DFT results

formula  symmetry  functional  lowest optical-branch frequency at the BZ center (negative for an imaginary mode) [cm^-1]
Al4SbPS3  P-6m2  PET-OMAD-S (machine-learned potential)  24.86